1. amorphous Al2O3 with 7.2 OH per 100 Å² of surface, reaction C3H9OSi* + H2O → C3H10OSi + OH* at a full inhibitor layer of (dimethylamino)trimethylsilane (bound by SiMe3(NMe2) + H* → SiC3H9* + C2H7N; 2.7 per nm²), in-plane cell area 1.11 nm², pressure of the gas 10 Pa: transition-state theory on r²SCAN+rVV10 (remark: this method missed its lab check on layers' densities and losses; a higher saddle may lie on the way; one patch of a glass that a learned potential made; other bonds change too; the slab has a lower form) Arrhenius activation energy of the reaction from the adsorbed state at 250 °C 1.22 eV, log10 A (s⁻¹), reaction from the adsorbed state, 250 °C 12.6, log10 of the rate constant from the adsorbed state in s⁻¹ at 250 °C 0.9, log kb (base 10, backward reaction, s⁻¹) at 250 °C 6.4, log10 of the reaction probability per impingement at T = 250 °C -8.1
2. bare C54 TiSi2(001) surface, reaction MoO2Cl2 → MoO2Cl* + Cl* at a full inhibitor layer of 3-hexyne (bound by hexyne → C6H9* + H*; 2.6 per nm²), less one molecule per cell,, in-plane cell area 1.57 nm², pressure of the gas 10 Pa: transition-state theory on optB88-vdW//r²SCAN+rVV10 (remark: not checked against measurements; its electronic state is in doubt; the slab has a lower form; with estimated vibrations) Arrhenius activation energy of the reaction from the adsorbed state at 400 °C 1.23 eV, log10 of the rate constant from the adsorbed state in s⁻¹ at 400 °C 4.0, log10 of the forward rate per site in s⁻¹ at 400 °C, ignoring the reverse reaction 3.8
3. a-Si3N4 with 4.3 NH2/nm² and 4.3 NH/nm², reaction C6H5S* + H2 → PhSH + H* at a full inhibitor layer of benzenethiol (bound by PhSH + NH2* → C6H5S* + NH3; 3.4 per nm²), in-plane cell area 1.16 nm², pressure of the gas 10 Pa: transition-state theory on ωB97M-V//r²SCAN+rVV10 (remark: r2SCAN+rVV10 missed its lab check on layers' densities and losses; its edge-sharing tetrahedra may be unusually reactive; one patch of a glass that a learned potential made; the slab has a lower form) Arrhenius activation energy of the reaction from the adsorbed state at 250 °C 2.45 eV, log10 of the rate constant from the adsorbed state in s⁻¹ at 250 °C -13.1, log kb (base 10, backward reaction, s⁻¹) at 250 °C -7.9, Ea for desorption of the gaseous product (Arrhenius, 250 °C) 0.78 eV, log10 of the desorption rate constant of the gaseous product in s⁻¹ at 250 °C 9.3, log10 of the reaction probability per impingement at T = 250 °C -25.8
4. amorphous HfO2 with 6.7 OH per 100 Å² of surface, reaction Hf(NMe2)4 → HfC8H24N4(H)* (in which the surface's O-H bond parts, with what it took from the surface in brackets; Hf(NMe2)4 = tetrakis(dimethylamido)hafnium) at a full inhibitor layer of benzenethiol (bound by PhSH + OH* → C6H5S* + H2O; 4.2 per nm²), in-plane cell area 1.19 nm², pressure of the gas 10 Pa: transition-state theory on ωB97M-V//r²SCAN+rVV10 (remark: not checked against measurements; an unconfirmed saddle; one patch of a glass that a learned potential made; other bonds change too; with estimated vibrations) Arrhenius activation energy of the reaction from the adsorbed state at 250 °C 2.30 eV, log10 of the rate constant from the adsorbed state in s⁻¹ at 250 °C -12.2, log10 of the forward rate per site in s⁻¹ at 250 °C, ignoring the reverse reaction -20.4
5. clean W(110), reaction ZrCp(NMe2)3 → C11H22N3Zr* + H* (by C-H scission; ZrCp(NMe2)3 = (cyclopentadienyl)tris(dimethylamido)zirconium) at a full inhibitor layer of aniline (bound by aniline → C6H6N* + ½ H2; 2.0 per nm²), in-plane cell area 1.48 nm², pressure of the gas 10 Pa: transition-state theory on optB88-vdW//r²SCAN+rVV10 (remark: not checked against measurements; its electronic state is in doubt; with estimated vibrations) Arrhenius activation energy of the reaction from the adsorbed state at 250 °C 0.55 eV, log10 of the rate constant from the adsorbed state in s⁻¹ at 250 °C 2.7
6. clean Cu(111), reaction MoCl5 → MoCl4* + Cl* at a full inhibitor layer of acetylacetone (enol) (bound by Hacac → C5H7O2* + ½ H2; 2.7 per nm²), less one molecule per cell,, in-plane cell area 1.48 nm², pressure of the gas 10 Pa: transition-state theory on r²SCAN+rVV10 (remark: not checked against measurements; an unconfirmed saddle; with estimated vibrations) Arrhenius activation energy of the reaction from the adsorbed state at 400 °C 0.38 eV, log10 A (s⁻¹), reaction from the adsorbed state, 400 °C 13.2, log10 of the rate constant from the adsorbed state in s⁻¹ at 400 °C 10.3, log kb (base 10, backward reaction, s⁻¹) at 400 °C 10.7, log10 of the forward rate per site in s⁻¹ at 400 °C, ignoring the reverse reaction 4.1
7. methyl-terminated amorphous SiO2 with residual OH (2.8 Si-CH3 and 1.4 OH per nm²), a model of SiOCH, reaction O-H* + Ru(acac)2(CO)2 → O-Ru(acac)(CO)2* + Hacac (Ru(acac)2(CO)2 = bis(acetylacetonato)dicarbonylruthenium) at a full inhibitor layer of (dimethylamino)trimethylsilane (bound by SiMe3(NMe2) + H* → SiC3H9* + C2H7N; 0.7 per nm²), in-plane cell area 1.45 nm², pressure of the gas 10 Pa: transition-state theory on r²SCAN+rVV10 (remark: not checked against measurements; from a constrained structure, not a true saddle; one patch of a glass that a learned potential made; the slab may have a lower form; the top may be a constrained point on the way into the layer; with estimated vibrations) Arrhenius activation energy of the reaction from the adsorbed state at 250 °C 2.15 eV, log10 A (s⁻¹), reaction from the adsorbed state, 250 °C 11.7, log10 of the rate constant from the adsorbed state in s⁻¹ at 250 °C -9.0, log kb (base 10, backward reaction, s⁻¹) at 250 °C 4.1, log10 of the reaction probability per impingement at T = 250 °C -19.6
8. p(2×2) asymmetric-dimer structure of clean Si0.5Ge0.5(100), reaction SiH2Cl2 → SiH2Cl* + Cl*, in-plane cell area 1.22 nm², pressure of the gas 10 Pa: transition-state theory on HSE06-D3(BJ)//r²SCAN+rVV10 (remark: r2SCAN+rVV10 missed its lab check on sticking probabilities; a lower path may exist; a lower, reacted state exists; one random arrangement of the alloy) Arrhenius activation energy of the reaction from the adsorbed state at 250 °C 0.14 eV, log10 of the rate constant from the adsorbed state in s⁻¹ at 250 °C 10.2, log kb (base 10, backward reaction, s⁻¹) at 250 °C -2.7, log10 of the forward rate per site in s⁻¹ at 250 °C, ignoring the reverse reaction 3.8
9. clean Mo(110), reaction MoOCl4 → MoOCl3* + Cl* at a full inhibitor layer of butanethiol (bound by BuSH → C4H9S* + ½ H2; 5.9 per nm²), less one molecule per cell,, in-plane cell area 1.54 nm², pressure of the gas 10 Pa: transition-state theory on r²SCAN+rVV10 (remark: not checked against measurements; an unconfirmed saddle; the inhibitors move aside, over an unknown barrier; with estimated vibrations) Arrhenius activation energy of the reaction from the adsorbed state at 400 °C 0.20 eV, log10 A (s⁻¹), reaction from the adsorbed state, 400 °C 13.2, log10 of the rate constant from the adsorbed state in s⁻¹ at 400 °C 11.7, log kb (base 10, backward reaction, s⁻¹) at 400 °C 12.3, log10 of the forward rate per site in s⁻¹ at 400 °C, ignoring the reverse reaction 4.1
10. TiN(111) surface with a full O monolayer at bulk-continuation N sites, one in three O present as O-H, reaction O-H* + Hf(NMe2)4 → O-Hf(NMe2)3* + HNMe2 (Hf(NMe2)4 = tetrakis(dimethylamido)hafnium) at a full inhibitor layer of trimethoxy(propyl)silane (bound by Si(nPr)(OMe)3 + H* → SiC5H13O2* + CH4O; 1.8 per nm²), in-plane cell area 1.62 nm², pressure of the gas 10 Pa: transition-state theory on r²SCAN+rVV10 (remark: not checked against measurements; an unconfirmed saddle; with estimated vibrations) Arrhenius activation energy of the reaction from the adsorbed state at 250 °C 2.56 eV, log10 A (s⁻¹), reaction from the adsorbed state, 250 °C 9.9, log10 of the rate constant from the adsorbed state in s⁻¹ at 250 °C -14.8, log10 of the reaction probability per impingement at T = 250 °C -25.4
11. amorphous Ta2O5 with 4.7 OH per 100 Å² of surface, reaction Ru(dmbd)(CO)3 → Ru(dmbd)(CO)2* + CO (Ru(dmbd)(CO)3 = tricarbonyl(2,3-dimethylbutadiene)ruthenium), in-plane cell area 1.27 nm², pressure of the gas 10 Pa: transition-state theory on HSE06-D3(BJ)//r²SCAN+rVV10 (remark: r2SCAN+rVV10 missed its lab check on sticking probabilities; one patch of a glass that a learned potential made; other bonds change too; the slab has a lower form) Arrhenius activation energy of the reaction from the adsorbed state at 250 °C 1.87 eV, log10 of the rate constant from the adsorbed state in s⁻¹ at 250 °C -4.5, log kb (base 10, backward reaction, s⁻¹) at 250 °C 6.8, log10 of the reaction probability per impingement at T = 250 °C -11.0
12. m-ZrO2(-111) hydroxylated with 4.5 bridging OH nm⁻², reaction C4H9O2* + H2O → C4H10O2 + OH* at a full inhibitor layer of butanal (bound by butanal + H* → C4H9O*; 3.0 per nm²), in-plane cell area 1.33 nm², pressure of the gas 10 Pa: transition-state theory on r²SCAN+rVV10 (remark: this method missed its lab check on layers' densities and losses; a higher saddle may lie on the way) Arrhenius activation energy of the reaction from the adsorbed state at 250 °C 1.25 eV, log10 A (s⁻¹), reaction from the adsorbed state, 250 °C 12.4, log10 of the rate constant from the adsorbed state in s⁻¹ at 250 °C 0.4, log kb (base 10, backward reaction, s⁻¹) at 250 °C 11.3, log10 of the reaction probability per impingement at T = 250 °C -11.2